First-principles data

| formula | case | method | result |
|---|---|---|---|
| gaseous TeH(NCO) | name: hydrido(isocyanato)tellurium | ωB97X-D3(BJ) | R_Te–H 1.649 angstrom; R_Te–N 2.008 angstrom; angle subtended at Te by H and N 91 ° |
| gaseous TeHF⁻ | doublet, anion of: fluorohydridotellurium | ωB97X-D3(BJ) | R_Te–H 1.653 angstrom; R_Te–F 2.287 angstrom; angle subtended at Te by F and H 80 ° |
| gaseous TeHI | - | PBE0-D3(BJ) | R(Te-H), central atom-ligand 1.660 angstrom; R(Te-I), central atom-ligand 2.687 angstrom; IAO charge on the central Te 0.12 e; QTAIM charge on the central Te 0.40 e |
| gaseous TeH(SH)⁺ | doublet, cation of: hydrido(sulfanyl)tellurium | ωB97X-D3(BJ) | centre-to-ligand Te–H distance 1.655 angstrom; R_Te–S 2.302 angstrom; angle subtended at Te by H and S 91 ° |